Simulation summary

Compound & System & Functional & Remark & Electron affinity χ [eV] \\
\hline
VOBr (vanadium(III) oxybromide) & 2D slab & r²SCAN+rVV10 & - & 5.31 \\
In$_2$SeS & 2D slab, -1% in-plane biaxial strain & PBEsol & doubtful & 4.67 \\
WS$_2$ (tungsten disulphide) & 2D slab, +0.5% in-plane uniaxial strain perpendicular to the shortest lattice vector & PBEsol & - & 3.80 \\
MoS2 & sheet, +1.2% biaxial strain in its plane & PBE & - & 4.51 \\